According to GW (G0W0@PBEsol), alpha-SrSiO3 ((001) in-plane biaxial strain of +3.6%) has a calculated smallest direct gap of 6.907 eV. At the mBEEF level, Hg2Ge2P3Bi in C2, monoclinic shows a ΔEf of 0.10 eV/atom.